DFT results

1. GaN, H–vacancy complex (H_i–V_N), charge 0, Cs symmetry: RPBE at r2SCAN's lattice ⟨d(H–Ga)⟩ over 2 Ga neighbors of the defect H 1.667 Å
2. reaction C6H6* → cyclo[CCHCHCHCHCH]* + H* on Si-terminated tetragonal MoSi2(112) precovered with 16.9 Si per nm², 1.24 nm² cell: rev-vdW-DF2 (remark: this method missed its lab check on clean surfaces' barriers; the surface itself rearranges; the layer rearranges into a lower form than its reference; the layer has a lower arrangement that the search missed; counts from the reactant's rearranged layer; the top may be too high, as its layer is in a higher form than the reactant's) activation energy from the adsorbed reactant 1.43 eV, reverse Ea relative to isolated adsorbed products 2.17 eV